First-principles data

[optB88-vdW//rev-vdW-DF2] *SiCl3I → *SiCl2I + *Cl on TaSi2(10-12) (Si-terminated) (remark: the same calculation in rev-vdW-DF2 missed its lab check): forward activation barrier from the adsorbed reactant = 0.46 eV, TS energy vs. gas-phase reactant = -0.14 eV
[LDA] tetragonal (P42/nmc) Hf0.5Zr0.5O2 with Al on 6.25% of the cation sites, compensating vacancies on 1.56% of the O sites and uncompensated vacancies on 1.56% of the O sites, stress-free, one quasi-random Hf15Zr15Al2O62 cell (remark: the same calculation in r2SCAN+rVV10 missed its lab check; the cell is held, and may deform if free; linear only in small fields; functionals disagree widely): ε_r^S (static, mean) = 43.8, lowest eigenvalue of the clamped static dielectric tensor = 20.6, intermediate principal value of the clamped static dielectric tensor = 47.1, highest principal component of the static clamped-strain permittivity = 63.8
[PBEsol with a finer k-mesh on r2SCAN+rVV10 geometries] short-circuited MoN(0001)/Hf0.5Zr0.5O2(111)/MoN(0001) capacitor with a polar Pca2_1 film and Mo-terminated electrodes, 6 cation layers, ordered cation arrangement, NiAs-type MoN pseudomorphic to the film, single ferroelectric domain, abrupt junctions, P relative to centrosymmetric cubic fluorite (remark: the same calculation in HSE06 missed its lab check; the electrode is strained by up to 5.4%): n-type Schottky barrier with polarisation pointing away from the interface = 1.23 eV, Schottky barrier for electrons Φ_Bn (P toward the contact) = 0.98 eV, hole Schottky barrier height with polarization pointing away from the interface = 2.79 eV, φ_Bp at the interface where P points from the film into the electrode = 3.04 eV
[PBE0-D3(BJ)] the gas-phase reaction TiCp2Me2 + H2O → TiCpMe2(OH) + CpH: modulus of the imaginary harmonic frequency of the transition structure = 1090 cm^-1, TS O-H bond distance (cleaving bond) = 1.290 Å, TS Ti-C bond distance (cleaving bond) = 3.723 Å, transition-state C-H bond length (bond being formed) = 1.344 Å, transition-state Ti-O bond length (bond being formed) = 1.959 Å
[PBEsol on r2SCAN geometries] Pd substituting for W in amorphous WN, arithmetic mean over sites (remark: not checked against measurements; a learned potential made the glass): E_sub with μ_Pd and μ_W set to the bulk elements = 1.26 eV
[LAK on r2SCAN geometries] amorphous InGaZnO4 (cooled at 3 K/ps), O atom (bonded to 2 In and 2 Zn at 1.97 to 2.16 Å), defect-free, quenched sample 4 (remark: such values missed their lab check; a learned potential made the glass): ¹⁷O quadrupolar coupling constant C_Q = -1.37 MHz
[r2SCAN-D4//PBE0-D3(BJ)] gas-phase reaction Zr(GeH3)(NMe2)3 → Zr(NMe2)3 + GeH3 (remark: not checked against measurements): ΔH_diss(298 K) of the bond = 269.1 kJ mol⁻¹
[r2SCAN] monoclinic (P21/c) Hf0.5Zr0.5O2 with Lu on 3.12% of the cation sites and Ta on 3.12% of the cation sites, stress-free, one quasi-random Hf15Zr15LuTaO64 cell: ε_r^S (static, mean) = 19.0, lowest eigenvalue of the clamped static dielectric tensor = 15.6, intermediate principal value of the clamped static dielectric tensor = 19.8, highest principal component of the static clamped-strain permittivity = 21.6
[harmonic transition-state theory on RPBE//rev-vdW-DF2] surface step CH2CN* + O* → CHCN* + OH* on the (0001) face of cobalt: log10 of the site-normalized forward rate constant in s⁻¹ at unit coverages, 200 °C = 0.6, log10 of the site-normalized forward rate constant in s⁻¹ at unit coverages, 300 °C = 2.7, log10 of the site-normalized forward rate constant in s⁻¹ at unit coverages, 400 °C = 4.2, log10 k_b (s⁻¹ per site, unit coverages) at 300 °C = 7.0
[ωB97M-V/SMD//B3LYP-D4] Al–N bond cleavage by aqueous H3PO4 in [Al(OH)3–NH2]⁻ (a cluster model of AlN in alkaline solution), extra explicit waters: 3, etchant: 1 M, path: new group binds to the metal first (remark: this method missed its lab check; the metal has fewer neighbors than in many solids, so may react far more easily than its film; the metal may hold too few waters; ωB97M-V's barriers on metals are below measured ones): ΔE‡_elec(gas) contribution to ΔG‡ (25 °C) = 13.5 kJ mol⁻¹, implicit-solvent correction to the activation free energy at 25 °C = 28.4 kJ mol⁻¹, ZPE correction to the activation free energy at 25 °C = -14.8 kJ mol⁻¹, thermal contribution to the activation enthalpy (excluding zero-point energy) at 25 °C = 3.7 kJ mol⁻¹, entropy term (-TΔS) of the free energy barrier at 25 °C = -8.9 kJ mol⁻¹
[r2SCAN+rVV10//rev-vdW-DF2] surface reaction CH3CH2OH(ads) → CH3CHOH(ads) + H(ads) on Ru(0001) precovered with 1.9 ethylcyclopentadienyl groups per nm², surface cell area 1.59 nm² (remark: the same calculation in rev-vdW-DF2 missed its lab check on clean surfaces' barriers; it binds differently on the clean surface; the clean surface's cell may differ in width): transition-state energy relative to that on the clean surface, both referenced to the gas phase = 0.56 eV
[ωB97M-V/SMD//B3LYP-D4] first transition state in the aqueous cleavage of the Ti-N bond of Ti(NH2)3-NHTi(NH2)3 (a cluster model of a nitrogen-rich nitride of Ti) by HF2⁻, 3 further explicit waters, etchant at 1 mol/L, a path on which the metal first binds the new group; at this point: Ti-F forms: Ti-N WBO (bond to leaving group) = 0.47, IAO net charge q(Ti) of the central atom = 1.29 e, IAO-derived partial atomic charge on the N being displaced = -0.93 e, Wiberg index of the developing Ti···F bond = 0.06
[CCSD(T)//ωB97X-D3(BJ)] reaction TaH2Cl2(g) + e⁻ → TaHCl2⁻(g) + H(g) (remark: not checked against measurements; a ground state's spin is unsure): thermodynamic energy threshold E_thr at 0 K = 1.90 eV
[r2SCAN] beta-Ga2O3 [No. 12], Cr incorporated on the Ga sublattice, 4-coordinate Ga site, mean Ga–O bond length 1.84 Å, spin-only moments 0 μB (charge +3) and 1 μB (charge +2) (remark: a lower electronic state was found; one charge would lose its carrier to a band; such values missed their lab check): emission bandwidth at 0 K for electron capture by a center of charge +3 = 0.54 eV
[PBE0-D3(BJ)/SMD//B3LYP-D4 with no outer waters and a literature proton hydration energy] solution-phase equilibrium [Zn(HO2)(H2O)5]⁺ ⇄ [Zn(HO2)(OH)(H2O)3] + H⁺ + H2O (solvent: water), ligand, in any protonation state: peroxide (remark: the same calculation in ωB97M-V/SMD missed its lab check; the method's mean absolute error on like measurements is 4.1 log units): acidity constant pK_a at 25 °C = 9.2
[r2SCAN] monoclinic HfO2 [No. 14], S incorporated on the O sublattice, 3-coordinate O site, mean O–Hf bond length 2.08 Å, spin-only moments 0 μB (charge +2) and 1 μB (charge +1) (remark: it has rearranged away from the named sites; one charge is never the lowest (negative U); such energies were too low in their lab check): vertical PL energy, conduction band electron captured by the defect at q = +2 = 0.77 eV
[PBE0-D3(BJ)//ωB97X-D3(BJ)] reaction As(O)H2(g) + e⁻ → AsH2(g) + O⁻(g) (remark: not checked against measurements): thermodynamic energy threshold E_thr at 0 K = 1.94 eV
[r2SCAN+rVV10] initially bare Si(100), with buckled dimers (p(2×2)), after adsorbing 8.5 F per nm², 1.18 nm² cell (remark: a rebuilt layer, which a real surface needn't reach; from a provisional projection): average F–Si ICOHP of added F bonded to 1 Si = -8.29 eV, mean ICOBI per F–Si bond, added F with 1 Si neighbors = 0.67
[rev-vdW-DF2] surface-bound MoO(NH2)Cl on (001)-oriented, Mo/N-terminated beta-phase Mo2N: d_min(Mo_ads-Mo_surf) = 2.65 Å, minimum bond length from adsorbed-species chlorine to surface molybdenum = 2.51 Å, minimum bond length from adsorbed-species nitrogen to surface molybdenum = 2.17 Å, minimum bond length from adsorbed-species oxygen to surface molybdenum = 2.02 Å, d_Mo–Cl of the adsorbed species = 2.60 Å, d_Mo–N of the adsorbed species = 2.14 Å
[ωB97M-V/SMD//B3LYP-D4 with no outer waters] aqueous conversion of [FeF3(H2O)2]⁻ (trigonal bipyramidal, quintet) to [FeF3(H2O)]⁻ (tetrahedral, quintet), liquid water as the balancing species (remark: not checked against measurements): standard free energy change ΔG° at 25 °C = -5.4 kJ mol⁻¹
[HSE06] S_ad on free-standing ML TiS3 (remark: such values missed their lab check): transition level ε(+1/0) measured from the VBM = 0.43 eV, transition level ε(+1/0) measured down from the CBM = 0.66 eV, (+1/0) charge transition level relative to the vacuum level = -5.34 eV
[r2SCAN+rVV10//rev-vdW-DF2] the reaction Si2H6* → 2 SiH3* on Si-terminated TiSi(210) (axes b < c < a) (remark: the same calculation in rev-vdW-DF2 missed its lab check; an adsorbate has partly split): forward activation barrier from the adsorbed reactant = 0.60 eV
[r2SCAN] SiGe (space group F-43m) doped with In to 1.5×10²¹ cm⁻³ (6.25% substitution of Ge), long-range-ordered alloy, regularly spaced neutral dopants, constrained to the pristine r2SCAN cell (remark: the same calculation in HSE06 missed its lab check): spin-orbit correction to the optical mass of the rigid-band host at equal hole concentration = 5 %
[PBEsol] RuAl [Pm-3m], (201) surface, unreconstructed, vicinal to Al-ended (100), second lowest-energy edge termination in PBEsol at midway chemical potentials, whose least coordinated atom is Al with 8 neighbours, with 0.5 fewer Al atoms per period than the crystal and its terraces would have (remark: not checked against measurements): surface energy (chemical potentials midway between the pure elements' limits) = 2.18 J/m²